Task: estimate the HSE06 result for a (10-10)-oriented surface of ScAuSn (space group P63mc, #186) (slab thickness = 11.8 Å).
Answer: N(E) within ~0.2 eV of E_F 0.281 states/eV per atom